A Sn atom occupying a Hf lattice site complexed with a Lu atom occupying a Hf lattice site in monoclinic hafnium oxide (P2_1/c, No. 14) (charge 0, spin 1/2, about C1 symmetry, nucleus: O with 3 Hf at 2.05 to 2.13 Å, 2.76 Å from the atom with the most spin) was studied in HSE06, where its smallest-magnitude principal value of the ¹⁷O hyperfine tensor equals 0.90 MHz, its principal component of A(¹⁷O) with the second-largest magnitude equals 0.93 MHz, its ¹⁷O principal hyperfine coupling constant (largest in magnitude) equals -10.3 MHz and its core-polarization contribution to the ¹⁷O isotropic hyperfine coupling constant equals 2.94 MHz.